Calculated properties

Task: estimate the r2SCAN+rVV10 result for a neutral Cu vacancy in Y6Cu2Ag (P-62m).
Answer: change in net spin moment caused by a single vacancy 0.00 Bohr magnetons

Q: What does r²SCAN give for a neutral vacant C site in Ta$_{3}$NbC$_{4}$ (Cmmm, #65)?
A: The change in net spin moment caused by a single vacancy is 0.00 Bohr magnetons.